Calculated properties

anatase TiO$_{2}$ supercell of 16 formula units with 1 Bi and 1 Ta substituting for Ti, most stable configuration found, fully relaxed cell, P1 symmetry
functional: HSE06 on r2SCAN+rVV10 geometries
remark: not checked against measurements
calculated band gap: 2.3 eV

amorphous indium zinc oxide with an atomic In:Zn ratio of 5:1, In atom (bonded to 6 O; 3.94 Å from the defect) at an O vacancy holding one H (charge +1; as H on metal; the missing O was bonded to 1 In and 2 Zn; nearest metals Zn at 1.8 Å, Zn at 1.9 Å, In at 2.0 Å, In at 3.2 Å and In at 3.7 Å)
functional: HSE06 on r2SCAN geometries
remark: such values missed their lab check, which had only other elements; a learned potential made the glass
quadrupole coupling C_Q of ¹¹⁵In: 356 MHz

bare MgO(100), ordered monolayer of the carboxylic acid C9H18O2 (R-COOH → RCOO* + H*, R = octyl, H* on a surface anion), 3.25 molecules per nm², 2 per cell
functional: optB88-vdW on rev-vdW-DF2 geometries
remark: this kind of calculation missed its lab check; such changes were mostly too negative
change in work function on coating (the step in the vacuum level, with no band bending): 0.70 eV

BClI$_{2}$ + HI → BI$_{3}$ + HCl (gas-phase protonolysis)
functional: transition-state theory with Eckart tunneling on r2SCAN-D4//ωB97X-D3(BJ)
remark: the same calculation in ωB97M-V missed its lab check on rates
log10 of the rate constant in cm³ molecule⁻¹ s⁻¹ (100 °C, high-pressure limit): -25.9
log10 of the rate constant in cm³ molecule⁻¹ s⁻¹ (200 °C, high-pressure limit): -23.3
log10 of the rate constant in cm³ molecule⁻¹ s⁻¹ (300 °C, high-pressure limit): -21.6
log10 of the rate constant in cm³ molecule⁻¹ s⁻¹ (400 °C, high-pressure limit): -20.3

surface-hydroxylated anatase TiO$_{2}$(001) (4.7 OH_t/nm²), O atom (in C3H9O3Ti; bonded to C and Ti, and to Ti of the surface) of the adsorbed product of the step O-H* + Ti(OMe)4 → O-Ti(OMe)3* + MeOH, 0.78 nm⁻² coverage
functional: r2SCAN+rVV10
remark: the real surface's full reconstruction is left out; the product may have lower forms
bond length O-C: 1.42 Å
bond length O-Ti: 1.95 Å
bond length O-Ti (to the surface): 2.01 Å
height above the adsorbate-free surface's top heavy atom: 0.5 Å

a-In–Ga–Zn–O with cation ratio In:Ga:Zn = 1:3:6, Zn atom (bonded to 5 O; to 4 O without the defect; 3.89 Å from the defect) at an O vacancy holding two H (charge 0; as two H on metals; the missing O was bonded to 1 Ga and 3 Zn; nearest metals Ga at 1.6 Å, Zn at 2.1 Å, Zn at 2.2 Å, Zn at 2.7 Å and Zn at 3.4 Å)
functional: HSE06 on r2SCAN geometries
remark: such values missed their lab check; a learned potential made the glass
quadrupole coupling C_Q of ⁶⁷Zn: -10.8 MHz

the gas-phase dissociative ionization e⁻ + NbF5(SMe2) → NbF5 + Me2S⁺ + 2 e⁻
functional: B2GP-PLYP-D3(BJ)//ωB97X-D3(BJ)
remark: not checked against measurements
thermochemical threshold energy at 0 K: 9.50 eV

fully OH-capped 4H-SiC(0001) surface, one OH per topmost Si, ordered monolayer of the aminosilane C15H35NOSi (O-H* + R-SiMe2(NMe2) → O-SiMe2R* + HNMe2, R = 11-hydroxyundecyl)
functional: rev-vdW-DF2
remark: not checked against measurements; on the hexagonally stacked one of this polytype's two terraces; a small difference, which magnifies errors; at one density or more, the reference surface relaxed to a lower form
reaction energy per added molecule (on going from 2.04 to 2.44 per nm², negative if favourable): -0.8 eV